According to HSE06 on r²SCAN geometries, an In atom (neighbours O at 2.07, 2.09, 2.15, 2.26 and 2.27 Å; nearest metal Zn at 3.09 Å; 5.61 Å from the defect) at an O vacancy (charge +1; the missing O was bonded to 2 In and 1 Ga; nearest metals In at 2.0 Å, In at 2.1 Å, Ga at 2.3 Å, Ga at 3.5 Å and In at 3.8 Å) in amorphous InGaZnO₄ generated with a cooling rate of 270 K/ps (remark: not checked against measurements; a learned potential made the glass; this method's Ga and In couplings were 30 to 70% too small in two measured radicals; the isotropic part lacks core polarization; this form is never the stable one in HSE06) has an isotropic ¹¹⁵In hyperfine coupling of 48.3 MHz, a principal ¹¹⁵In hyperfine value (smallest in size) of 46.2 MHz, a principal ¹¹⁵In hyperfine value (middle in size) of 46.6 MHz and a principal ¹¹⁵In hyperfine value (largest in size) of 52.0 MHz.